Simulation summary

| compound | symmetry | case | method | volume [Å³ per atom] |
|---|---|---|---|---|
| LaIr | C2/m | - | AM05 | 29.6 |
| Rb2NaP | P63/mmc | - | rSCAN | 33.8 |
| AgTlSiSe4 | I-4 | - | PET-MAD-S 1.6 (machine-learned potential) | 26.4 |
| zinc blende BeS | - | -1% (111) biaxial strain | PBEsol | 14.0 |